AlGa₄N₂P₃(112̄0) surface (R3m, No. 160), film 3.6 angstroms in thickness by HSE => E_vac − E_CBM 3.1 eV
β-As₂Co₂O₇(110) surface, film 9.9 angstroms in thickness by r2SCAN+rVV10 (remark: doubtful: the cells may differ in a second way, such as a distortion that only some of them made, so their differences needn't come from the stated change) => E_vac − E_CBM 4.9 eV
BaN₂Zr, (100)-oriented slab, approx. thickness 10 Å, Sr instead of the outermost Ba by GGA-PBEsol => E_vac − E_CBM 1.7 eV
F₇In₃Se (P3m1, No. 156), atomically thin sheet, 2-layer-thick film by r2SCAN+D3(BJ) (remark: doubtful) => E_vac − E_CBM 4.4 eV
MgPb2SSe2 (Imm2), (010) surface, 11.8 Å film by GGA-PBEsol => E_vac − E_CBM 3.4 eV
MnSe₄Sn (P2/m, No. 10), atomically thin sheet, number of layers: 1 by TASK => E_vac − E_CBM 5.6 eV
ZnTe (R-3m), sheet, 2 layers by HISS => E_vac − E_CBM 3.7 eV [measured: ZnTe (zincblende, F-43m): electron affinity 3.53 eV (300 K)]
RbFeS2 (C2/c), (001) surface, 9.5 Å film by DFT-LDA => E_vac − E_CBM 4.6 eV
FLaO₃Se(001) surface (P2₁/m, No. 11), film 13.4 angstroms in thickness by r2SCAN+D3(BJ)-ATM => E_vac − E_CBM 1.2 eV
BInN₂(110) surface (I4̄2d, No. 122), film 9.5 angstroms in thickness by MGGAC => E_vac − E_CBM 3.8 eV
AgNi2GaF8 (Cmmm), (100) surface, 10.0 Å film by HISS => E_vac − E_CBM 3.8 eV
GaN, (110)-oriented slab, approx. thickness 8 Å, Al instead of the outermost Ga by r²SCAN => E_vac − E_CBM 4.4 eV
CaTlBr3 (P21/m), sheet, 1 layer by TASK => E_vac − E_CBM 1.3 eV
GeS, substitutional indium impurity at the germanium site in a sheet, 1 out of 16 by GGA-PBEsol (remark: doubtful) => E_vac − E_CBM 5.2 eV
Mg3SSe2 (Immm), (010) surface, 10.7 Å film by BEEF-vdW => E_vac − E_CBM 3.3 eV
BaO₃Zr(112̄0) surface (R3̄c, No. 167), film 5.9 angstroms in thickness by GGA-PBEsol => E_vac − E_CBM 1.2 eV
ordered Cd₀.₈Zn₀.₂S(112̄0) surface (R3m, No. 160), film 6.1 angstroms in thickness by DFT-LDA => E_vac − E_CBM 4.2 eV
BiSb₃Se₄Te₂ (Cm, No. 8), atomically thin sheet, 3-layer-thick film by rev-vdW-DF2 => E_vac − E_CBM 5.0 eV
Y5CN4 (R-3m), (11-20) surface, 3.4 Å film by HISS (remark: doubtful: the k-points may have missed a band edge, or a crossing of bands) => E_vac − E_CBM 2.1 eV
Br₅Fr₄Tl(100) surface (I4, No. 79), film 11.3 angstroms in thickness by HSE => E_vac − E_CBM 1.1 eV
Lu₂O₃(101̄1) surface (R3̄c, No. 167), film 9.2 angstroms in thickness by GGA-PBEsol => E_vac − E_CBM 2.3 eV [measured: Lu2O3 (Ia-3): electron affinity 2 eV]
DyO₄V(001) surface (I4₁/a, No. 88), film 5.6 angstroms in thickness by r2SCAN+SOC => E_vac − E_CBM 5.3 eV
Al₂O₃(010) surface (C2/c, No. 15), film 8.6 angstroms in thickness by r²SCAN => E_vac − E_CBM 3.1 eV [measured: Al2O3 (phase not stated): electron affinity 1 eV]
YGaF6 (Fm-3m), (001) surface, 12.2 Å film by GGA-PBEsol => E_vac − E_CBM 3.4 eV
GeO₄Zr(010) surface (P2₁/c, No. 14), film 4.7 angstroms in thickness by HSE => E_vac − E_CBM 4.0 eV
PoHgSe2 (C2/m), sheet, 2 layers by revTPSS => E_vac − E_CBM 4.1 eV
Hg2SnSiAs4 (I-4), (100) surface, 15.0 Å film by HISS => E_vac − E_CBM 4.1 eV
Pb3S2Se (Immm), (100) surface, 8.4 Å film by HSEsol+SOC => E_vac − E_CBM 3.7 eV
Ga₂Si₂Sr(112̄0) surface (P3̄m1, No. 164), film 4.2 angstroms in thickness by DFT-LDA => E_vac − E_CBM 3.4 eV
AuBaBiSe₃(001) surface (P2₁/m, No. 11), film 9.1 angstroms in thickness by GGA-PBEsol => E_vac − E_CBM 3.9 eV
Cd3SnSe4 (I-42m), (100) surface, 15.6 Å film by HISS => E_vac − E_CBM 4.9 eV
BaMg₂S₃(010) surface (Immm, No. 71), film 10.3 angstroms in thickness by GAM => E_vac − E_CBM 2.6 eV